According to LAK on r²SCAN geometries, an O atom (bonded to 1 Ga and 2 Zn; 3.19 Å from the defect) at interstitial H (charge +1; as a hydroxyl; nearest metals In at 2.6 Å, Ga at 2.7 Å, Zn at 2.7 Å, Zn at 2.8 Å and Ga at 3.0 Å) in amorphous InGaZnO4 (a-InGaZnO4) (remark: such values missed their lab check; a learned potential made the glass) has a ¹⁷O C_Q of 3.81 MHz.
At the HSE06 on r²SCAN geometries level, an O atom (bonded to 2 In and 2 Zn; 2.91 Å from the defect) at an O vacancy holding one H (charge -1; as H on metal; the missing O was bonded to 3 In; nearest metals In at 1.5 Å, In at 2.2 Å, Ga at 2.5 Å, In at 2.7 Å and In at 3.5 Å) in non-crystalline In–Ga–Zn oxide with [In]:[Ga]:[Zn] = 3:1:2 (remark: such values missed their lab check; a learned potential made the glass; it may ionize in a larger cell; metals trap two of the electrons, and in HSE06 such forms are almost never as stable as charge +1; includes a lasting rearrangement of the glass) shows a ¹⁷O C_Q of -2.24 MHz.